Simulation summary

Q: What does RS-DDH+SOC give for Ne (Im-3m)?
A: The calculated band gap Eg is 21.1 eV.
Experimentally, Ne (solid, Fm-3m) has a band gap of 21.6 eV.

Q: What does PBEsol+SOC give for B19 TiAu (Pmma) (-1.5% [010] uniaxial strain)?
A: The calculated band gap Eg is 0.0 eV.